Simulation summary

[RPBE on r2SCAN+rVV10 geometries] (001)-oriented ferroelectric KNbO3 film (P4mm) sandwiched between short-circuited VN(001) electrodes, 17 cation planes thick, ending in KO, rock-salt VN strained to fit the film, abrupt single-domain model, polarity named as it started (remark: not checked against measurements; the film lost most of its polarization as it relaxed; carriers spilled into the film in r2SCAN+rVV10, so barriers and fields reflect a pinned band edge, not the interface; rough, as the potential in the film isn't linear): out-of-plane internal field E_int in the film (positive if parallel to the polarization) = -0.1 MV/cm
[RPBE on r2SCAN+rVV10 geometries] short-circuited Ag/o-Hf0.5Zr0.5O2/Ag heterostructure (polar Pca2_1 phase, all layers (111)-oriented), single-domain ordered-alloy film of 6 cation layers, abrupt interfaces, fcc-Ag coherently strained to the film, cubic fluorite as the polarization reference (remark: not checked against measurements; the electrode is strained by up to 6.6%; an electrode reconstructed): out-of-plane internal field E_int in the film (positive if parallel to the polarization) = -4.3 MV/cm
[LDA on r2SCAN+rVV10 geometries] ferroelectric o-phase (Pca21) Hf0.5Zr0.5O2 (001) layer between two grounded Ti-terminated TiN (111) contacts, 8 cation planes thick, ordered alloy, rock-salt TiN strained to fit the film, abrupt single-domain model, polarization counted from cubic fluorite, with Ti in place of all the outermost cations at its top interface, polarized away from the top interface (remark: not checked against measurements; the film became distorted at an interface): out-of-plane internal field E_int in the film (positive if parallel to the polarization) = -4.3 MV/cm
[RPBE on r2SCAN+rVV10 geometries] wurtzite Al0.75Sc0.25N(0001) capacitor with Hf(0001) electrodes under short-circuit boundary conditions, 8-cation-layer film, minority cations ordered in zigzag chains, hcp-Hf electrodes strained to the film lattice, monodomain (remark: not checked against measurements; an interface reacted): out-of-plane internal field E_int in the film (positive if parallel to the polarization) = 4.2 MV/cm
[PBEsol on r2SCAN+rVV10 geometries] short-circuited Cr(001)/BaTiO3(001)/Cr(001) capacitor with a tetragonal P4mm film, TiO2-terminated film of 17 cation planes, bcc Cr electrodes coherently strained to the film, sharp interfaces, monodomain (remark: not checked against measurements; sensitive to spin; carriers spilled into the film in r2SCAN+rVV10, so barriers and fields reflect a pinned band edge, not the interface): out-of-plane internal field E_int in the film (positive if parallel to the polarization) = -1.8 MV/cm
[RPBE on r2SCAN+rVV10 geometries] a shorted capacitor of tetragonal (P4mm) BaTiO3 (001) between TiN(001) electrodes, 16 cation planes thick, ending in TiO2 below and BaO above, rock-salt TiN strained to fit the film, abrupt single-domain model, polarized away from the top interface (remark: not checked against measurements; the electrode is strained by up to 6.1%; carriers spilled into the film in r2SCAN+rVV10, so barriers and fields reflect a pinned band edge, not the interface; rough, as the potential in the film isn't linear): out-of-plane internal field E_int in the film (positive if parallel to the polarization) = 1.4 MV/cm
[r2SCAN+rVV10] polar Pca2_1 Hf0.5Zr0.5O2(111) slab between the (0001) faces of two ruthenium electrodes shorted together, 6 cation planes thick, ordered alloy, hcp Ru strained to fit the film, abrupt single-domain model, polarization counted from cubic fluorite, with Al in place of all the outermost cations and 1/2 O removed for each outermost cation at its top interface, polarized away from the top interface (remark: not checked against measurements): out-of-plane internal field E_int in the film (positive if parallel to the polarization) = 0.3 MV/cm
[PBEsol on r2SCAN+rVV10 geometries] a shorted capacitor of tetragonal (P4mm) BaTiO3 (001) between LaO-ended LaNiO3(001) electrodes, 17 cation planes thick, ending in TiO2, cubic perovskite LaNiO3 strained to fit the film, abrupt single-domain model (remark: not checked against measurements; carriers spilled into the film in r2SCAN+rVV10, so barriers and fields reflect a pinned band edge, not the interface): out-of-plane internal field E_int in the film (positive if parallel to the polarization) = -2.6 MV/cm